According to DFT-LDA, B2 ScAl (on the lattice of ScPt) has a density of states within about 0.2 eV of the Fermi level of 0.350 states/eV per atom, a shear modulus (Hill average) of 57.50 GPa, a Young's modulus (Hill average) of 147.9 GPa, an elastic constant C11 of 137.7 GPa, an elastic constant C12 of 103.6 GPa and an elastic constant C44 of 121.6 GPa.
At the DFT (PBE) level, CoGe (Pm-3m, No. 221) shows a density of states within about 0.2 eV of the Fermi level of 0.698 states/eV per atom, a spin polarisation near the Fermi level of -44.65 % and a largest spin moment on one atom of 0.757 μB.
At the PBE+SOC level, rhombohedral Sb (R-3m, No. 166) (remark: doubtful) shows a density of states within about 0.2 eV of the Fermi level of 0.084 states/eV per atom.
At the DFT (PBE) level, ordered Ba₀.₅Sr₀.₅PbO₃ (P4/mmm, No. 123) (remark: doubtful) shows a density of states within about 0.2 eV of the Fermi level of 0.138 states/eV per atom.